Computed values

formula & symmetry & case & theory & remark & surface energy [J/m²] \\
\hline
MgZnSe2 & Pmc21 & (010) surface, 14.2 Å film & WC & doubtful: it includes the strain energy of another functional's geometry & 0.5 \\
(010) Sn$_5$Se$_6$ surface & No. 12 & thickness t = 12.3 Å & HSE06 & doubtful: it includes the strain energy of another functional's geometry & 0.3 \\
(110) MgPb$_4$Se$_5$ surface & No. 12 & thickness t = 12.0 Å & MACE-MPA-0 (machine-learned potential) & - & 0.3 \\
(110) Sr$_2$Zn$_3$ surface & No. 64 & thickness t = 7.4 Å & LDA & doubtful: it includes the strain energy of another functional's geometry & 0.7 \\
(110) ZnSnBi$_2$ surface & No. 122 & thickness t = 4.6 Å & r²SCAN & - & 0.4 \\
(100) ordered Zr$_{0.5}$Ti$_{0.5}$Si$_2$ surface & No. 51 & thickness t = 7.2 Å & MS0 & doubtful: it includes the strain energy of another functional's geometry & 1.6 \\
(100) MgPdGa surface & No. 107 & thickness t = 6.5 Å & r²SCAN & - & 1.3 \\
(100) RhPd$_5$ surface & No. 65 & thickness t = 7.7 Å & PBEsol & - & 2.0 \\
AgIBr2 & C2/m & (100) surface, 11.0 Å film & PBEsol & - & 0.1 \\
LaZnSi & P63/mmc & (11-20) surface, 8.3 Å film & r²SCAN & - & 1.4 \\
(11-20) Nb$_4$B$_2$SnAs surface & No. 187 & thickness t = 5.0 Å & HSE06 & doubtful: it includes the strain energy of another functional's geometry & 2.6 \\
(110) Mg$_2$NiCu surface & No. 225 & thickness t = 6.5 Å & r²SCAN & - & 1.2 \\
(101) Tl$_2$SeBr$_6$ surface & No. 87 & thickness t = 17.7 Å & r²SCAN & - & 0.1 \\
Ti2CoIn & C2/m & (110) surface, 9.0 Å film & WC & doubtful: it includes the strain energy of another functional's geometry & 1.9 \\
(11-20) ordered Hf$_{0.25}$Zr$_{0.5}$Ti$_{0.25}$N surface & No. 156 & thickness t = 6.2 Å & PBEsol & - & 2.7 \\
Ba$_2$N (dibarium nitride) & No. 166 & (10-11) facet, thickness t = 6.7 Å & PET-MAD-S 1.6 (machine-learned potential) & - & 0.3 \\
(001) CoCr$_2$Se$_4$ surface & No. 12 & thickness t = 5.4 Å & r²SCAN & doubtful: the cells may differ in a second way, such as a distortion that only some of them made, so their differences needn't come from the stated change & 1.2 \\
(010) ordered InCl$_{0.6}$I$_{0.4}$ surface & No. 12 & thickness t = 4.8 Å & LDA & doubtful: it includes the strain energy of another functional's geometry & 0.2 \\
(11-20) YNi$_4$Ga$_2$Al surface & No. 166 & thickness t = 8.0 Å & PET-OMat-S (machine-learned potential) & - & 1.5 \\
(100) LaFe$_2$AlO$_6$ surface & No. 44 & thickness t = 5.6 Å & PBEsol & doubtful & 0.9 \\
Ni2AgSn4 & R-3m & (0001) surface, 8.8 Å film & r2SCAN+rVV10 & - & 1.1 \\
MgNi5P2 & Immm & (010) surface, 12.7 Å film & BEEF-vdW & doubtful: it includes the strain energy of another functional's geometry & 1.6 \\
Sc4TiSb5 & I4/mmm & (100) surface, 8.1 Å film & PBEsol & - & 1.1 \\
Ti3Co & Imm2 & (100) surface, 4.3 Å film & r²SCAN & doubtful: it includes the strain energy of another functional's geometry & 2.2 \\